DFT results

Crystal, Space group, Theory, Onset of direct absorption at 1 per μm [eV], Calculated onset above band gap [eV], Onset of direct absorption at 10 per μm [eV], Direct absorption at 589 nm [per μm], Efficiency of an ideal solar cell 0.5 μm thick by direct absorption [%]
LuOCl, "R-3m, no. 166", r2SCAN+rVV10 shifted to the HSE06 gap, 6.47, 0.41, 6.89, 0.00, 0.0
CaBi4Ti4O15, Cmc21, r2SCAN shifted to the HSE06 gap + SOC, 4.06, 0.26, 4.34, 0.00, 0.0
SrYF5, P4/mmm, r2SCAN shifted to the HSE06 gap, 9.12, 0.53, 9.47, 0.00, 0.0
SrAgCdF6, "C2, no. 5", r2SCAN shifted to the HSE06 gap, 2.95, 0.05, 5.49, 0.00, 1.9
Ba3Fe2Ge4O14, C2, r2SCAN+U shifted to the HSE06 gap, 3.96, 0.25, 4.75, 0.00, 0.1
KIn(BF4)2, "P-3, no. 147", r2SCAN shifted to the HSE06 gap, 6.18, 0.25, 6.18, 0.00, 0.0
alpha-AlO(OH), -, r2SCAN shifted to the HSE06 gap, 7.94, 0.30, 8.53, 0.00, 0.0
BiRh(SeO3)3, "P212121, no. 19", r2SCAN shifted to the HSE06 gap + SOC, 3.45, 0.31, 4.05, 0.00, 1.6
FeOF, P21/c, r2SCAN+U shifted to the HSE06 gap, 3.82, 0.16, 4.06, 0.00, 0.3
NH4LiPO3F, "P21/c, no. 14", r2SCAN+rVV10 shifted to the HSE06 gap, 8.16, 0.76, 9.12, 0.00, 0.0
Fr2VCl5F, "I4mm, no. 107", r2SCAN+U+rVV10 shifted to the HSE06 gap, 3.31, 0.50, 3.51, 0.00, 2.5
C12H10Cl2N2O4Pd, P-1, r2SCAN+rVV10 shifted to the HSE06 gap, 3.58, 0.85, 4.12, 0.00, 2.7